First-principles data

* trigonal TaSiC2 (#156), P3m1 site ordering, fraction of unlike pairs = 38%: DFT (r2SCAN) (remark: doubtful: it includes the strain energy of another functional's geometry) energy per atom referenced to the P3m1-ordered phase with 25% unlike pairs 52.28 meV per atom
* trigonal Cd2STe (#156), P3m1 site ordering, fraction of unlike pairs = 38%: DFT (r2SCAN) energy per atom referenced to the P3m1-ordered phase with 25% unlike pairs 2.576 meV per atom
* GaAlN2 (P3m1), P3m1 order with 38% unlike pairs: DFT (PBE) energy per atom referenced to the P3m1-ordered phase with 25% unlike pairs 0.550 meV per atom
* In2PAs (P3m1), P3m1 order with 38% unlike pairs: GFN1-xTB (tight binding) energy per atom referenced to the P3m1-ordered phase with 25% unlike pairs -2.560 meV per atom